DFT results

## Ga2In2Se3Te3 in P2/m
HSE06+D3(BJ) results
enthalpy of formation: -0.4 eV per atom

## Ni₃Pt₂Ag in Cm, #8
PBEsol results
enthalpy of formation: 0.1 eV per atom

## CoPtNi3Al3 in P4mm
r2SCAN results
enthalpy of formation: -0.5 eV per atom

## Ti2C in P-3m1
LDA results
enthalpy of formation: -0.7 eV per atom

## Sc₃FeSn in Pm3̄m, #221
r2SCAN results
enthalpy of formation: -0.1 eV per atom

## Ca2AuC in Cmcm
r2SCAN results
enthalpy of formation: 0.0 eV per atom

## GeBiSbSe₄ in Pm, #6, Pm atomic arrangement with 56% mixed pairs
rev-vdW-DF2 results
enthalpy of formation: -0.3 eV per atom

## Co₅Al₆ in Immm, #71
LDA results
remark: doubtful: it includes the strain energy of another functional's geometry
enthalpy of formation: -0.6 eV per atom